DFT results

1. m-HfO₂(-111) fluorinated to 18.3 F per nm², ligand transfer F* + SiCl3(CH3) → Cl* + SiFCl2(CH3), which hands Cl to a top Hf atom (originally bonded to 5 F and 3 O), surface area of 1.31 nm² per cell: r²SCAN+rVV10 (remark: the starting site has a lower form; the surface is metastable, as it has a lower form) transition-state Bader charge of the reacting Hf atom 2.81 e, transition-state Bader charge of the reacting F atom -0.83 e, transition-state Bader charge of the reacting Si atom 2.98 e, transition-state Bader charge of the reacting Cl atom -0.67 e
2. α-cristobalite SiO₂(101) with 4.9 single Si-OH groups per nm², reaction O-HfCl3* + glycol → O-HfCl2(OCH2CH2OH)* + HCl (co-reactant's ligand exchange; following O-H* + HfCl4 → O-HfCl3* + HCl; the grafted Hf is bonded to one O and one OH of the surface), A = 1.63 nm² per surface cell: r²SCAN+rVV10 transition-state Bader charge of the reacting Hf atom 2.62 e, transition-state Bader charge of the reacting Cl atom -0.65 e, transition-state Bader charge of the reacting O atom -1.21 e, transition-state Bader charge of the reacting H atom 0.55 e